HSE06-D3(BJ)//r2SCAN+rVV10 gives the reaction [C2H3O2]* + MoO2Cl2 → Cl* + [C2H3O2]MoO2Cl at a full inhibitor layer of acetic acid (bound by AcOH + OH* → C2H3O2* + H2O; 3.4 per nm²) on amorphous SiO2 with 4.1 OH per nm² (1.45 nm² cell) (remark: not checked against measurements; a higher saddle may lie on the way; an unconfirmed saddle; one patch of a glass that a learned potential made; the slab has a lower form) an apparent barrier (transition state vs. separated reactants) of 0.81 eV and an Ea from the adsorbed state of 1.61 eV.